Calculations on NbCrB4 (Immm) with r²SCAN yield a net magnetization of 0.00 Bohr magnetons per atom.
Calculations on MoNi$_{4}$Rh (F$\bar{4}$3m) with r²SCAN yield a g(E$_{F}$) of 0.85 per eV per atom.
Calculations on YScInAl (P4mm) with r²SCAN yield a (ρλ)_max (worst transport axis) of 26.8 ×10⁻¹⁶ Ω m².
With r²SCAN, we obtain for Hf$_{4}$Cu$_{2}$In$_{5}$ (P2/m) a Cu local moment of 0.05 μB.